Computed values

Al4NiPtAgCo (space group Pmm2, orthorhombic), 2/2 superlattice; rVV10; heat of formation -0.53 eV per atom
Nb2TaSiGe (space group Cmmm, orthorhombic), 2/2 superlattice; PET-MAD-S 1.6 (machine-learned potential); average volume per atom 16.2 Å³/atom
Ru2V3Nb3 (space group Amm2, orthorhombic), 1/1 superlattice; r²SCAN; calculated Eg 0.00 eV
alpha-cristobalite GeO2 (space group P41212); SG4; effective mass of electrons 0.46 m₀